Hf3TiBi2As2 (P-3m1, #164) (P-3m1 ordering, 50% unlike pairs) was studied in WC (remark: doubtful: it includes the strain energy of another functional's geometry), where its configurational energy (P3m1 ordering taken as zero) equals 0.063 meV per atom.